Computed values

TlHf9TaO21 (P-1)
functional: r2SCAN
volume: 12 Å³/atom

c-boron arsenide(211)
functional: r2SCAN+rVV10
remark: may be polar
surface energy: 2.1 J/m2

PbCu<sub>16</sub>Mg<sub>8</sub>Si<sub>7</sub>Se<sub>24</sub>S<sub>8</sub> (No. 8)
functional: r2SCANh
magnetic moment: 0.0 μB/atom

Cu<sub>6</sub>SnWS<sub>8</sub> (No. 115)
functional: HSE06
calculated band gap: 0.6 eV

CaCdTeO<sub>5</sub> (No. 5)
functional: r2SCAN
shear modulus: 52 GPa
Young's modulus: 138 GPa

Ag<sub>7</sub>BiCu<sub>8</sub>Al<sub>16</sub>S<sub>32</sub> (No. 35)
functional: r2SCAN
volume: 20 Å³/atom

CuHg<sub>8</sub>Cd<sub>7</sub>O<sub>16</sub> (No. 12)
functional: HSE06
volume: 16 Å³/atom

Rb2CdO2 (I4/mmm)
functional: G0W0 with spin-orbit coupling
calculated band gap: 3.8 eV